Simulation summary

| Compound | Symmetry | Case | Theory | Remark | Result |
|---|---|---|---|---|---|
| cobalt chromate | C2/c | Nb<sub>Cr</sub> center, 1 in 6 | hybrid DFT (HSE06) | doubtful: the cell isn't fully relaxed | substitution energy -2.32 eV |
| Fe2 Mn1 Ni1(11-20) surface | R-3m | 3.6 Å film | PET-OMat-S (machine-learned potential) | - | surface energy 2.50 J/m² |
| Ni1 Ti2 | Fd-3m | Ga<sub>Ni</sub> center, 1 in 8 | DFT-PBEsol | - | density of states within about 0.4 eV of the Fermi level 1.397 states/eV per atom |
| In1 La8 Mg2 | C2/m | - | DFT (LDA) | doubtful: it includes the strain energy of another functional's geometry | formation energy -0.11 eV per atom |
| N3 Nb1 Sr2 | C2/c | - | PET-MAD-S 1.6 (machine-learned potential) | - | volume 17.6 Å³ per atom |
| MgZr5Zn4 | P4/mmm | (110) surface, 9.4 Å film | DFT (r2SCAN) | - | mean distance to the nearest neighbour 2.826 Å; distance between the film's outermost nuclei 7.596 Å; shortest distance between two atoms 2.734 Å |
| Ta2GaC MAX phase | P63/mmc | Zn substituting for Ta, 1 in 16 | MACE-MPA-0 (machine-learned potential) | - | substitution energy 2.48 eV |
| ordered AlAs<sub>0.6</sub>Sb<sub>0.4</sub>(010) surface | Cm | 4.2 Å film | hybrid DFT (HSE06) | - | ionization energy 5.83 eV |
| La2 Mg1 Y1(100) surface | C2/m | 7.8 Å film | DFT (r2SCAN) | - | density of states within about 0.2 eV of the Fermi level 1.397 states/eV per atom |
| In2 K4 O7 P1 Sc2 | Cm | close pair | DFT (r2SCAN) | - | interaction energy of the pair (negative for attraction) -2.050 eV |
| Ba1 Ge2 Y1 Zn2 | P-3m1 | - | DFT-PBEsol | - | volume 22.9 Å³ per atom |
| Ag2 Ba1 S3 Se1 Sn1 | P1 | Hg<sub>Ag</sub> center (site 2 of 2), 1 in 8 | hybrid DFT (HSE06) | - | substitution energy 1.17 eV |